Nb_1 on Rh(100); r²SCAN+rVV10 (remark: the adatom is metastable, as it's lower once it enters or rearranges the surface; the program warned about an electronic state); nearest Rh neighbor distance at the minimum-energy binding site: 2.41 Å; vertical distance above the outermost atom of the clean surface, at the minimum-energy site: 1.55 Å; Bader partial charge at the energetically preferred site: 1.14 e; adatom local spin magnetic moment, magnitude, by Hirshfeld analysis at the energetically most favourable site: 0.00 Bohr magnetons